Sr2Bi2O2Se3 (C2/m, #12); r2SCAN shifted to the HSE06 gap; refractive index at 589 nm at 5° to the c axis: 2.46; 589 nm index of refraction with vibration direction approximately normal to (100): 4.11; refractive index for 589 nm light polarised parallel to the b-axis: 4.16
Cs2CuPuI6 (C2/m, #12); r2SCAN+rVV10 shifted to the HSE06 gap; 589 nm index of refraction with vibration direction approximately normal to (100): 1.99; refractive index for 589 nm light polarised parallel to the b-axis: 2.00; refractive index at 589 nm at 6° to the c axis: 2.08
SrEuBr2F2 (P4mm, #99); r2SCAN+rVV10 shifted to the HSE06 gap; ordinary refractive index at 589 nm: 1.82; refractive index at 589 nm for light polarized along c: 1.78
K4RuO5 (C2, #5); r2SCAN shifted to the HSE06 gap; refractive index for 589 nm light polarised parallel to the b-axis: 1.85; refractive index n at 62° from [100] (λ = 589 nm): 1.93; refractive index at 589 nm at 21° to the c axis: 2.14
Ga3ZrCl7 (Cm, #8); r2SCAN+rVV10 shifted to the HSE06 gap; 589 nm index of refraction with vibration direction approximately normal to (100): 2.15; refractive index for 589 nm light polarised parallel to the b-axis: 2.21; refractive index at 589 nm at 3° to the c axis: 2.28
Ag2SnSe2S (Cmc21, #36); r2SCAN+rVV10 shifted to the HSE06 gap; refractive index along the a axis at 589 nm: 3.42; refractive index for 589 nm light polarised parallel to the b-axis: 2.79; refractive index at 589 nm for light polarized along c: 2.63
MgCuP (Pnma, #62); r2SCAN shifted to the HSE06 gap; refractive index along the a axis at 589 nm: 4.20; refractive index for 589 nm light polarised parallel to the b-axis: 4.06; refractive index at 589 nm for light polarized along c: 4.49
Rb2Y2Te3S (P3m1); r2SCAN+rVV10 shifted to the HSE06 gap; ordinary refractive index at 589 nm: 2.75; refractive index at 589 nm for light polarized along c: 2.51
Na4Co7O14 (P-6, #174); r2SCAN+U shifted to the HSE06 gap; ordinary refractive index at 589 nm: 2.76; refractive index at 589 nm for light polarized along c: 2.18
strontium tantalum oxynitride (SrTaO2N) (Ima2, #46); r2SCAN shifted to the HSE06 gap; refractive index along the a axis at 589 nm: 3.32; refractive index for 589 nm light polarised parallel to the b-axis: 2.70; refractive index at 589 nm for light polarized along c: 2.35
lead(II) oxide (PbO) (Imm2, #44); r2SCAN+rVV10 shifted to the HSE06 gap; refractive index along the a axis at 589 nm: 2.97; refractive index for 589 nm light polarised parallel to the b-axis: 3.04; refractive index at 589 nm for light polarized along c: 2.76; vs experiment: PbO (litharge, P4/nmm): refractive index = 2.665 (at 589 nm, in the basal plane), refractive index = 2.535 (at 589 nm, along c)
SmTbS3 (Pnma, #62); r2SCAN shifted to the HSE06 gap; refractive index along the a axis at 589 nm: 2.85; refractive index for 589 nm light polarised parallel to the b-axis: 2.87; refractive index at 589 nm for light polarized along c: 2.88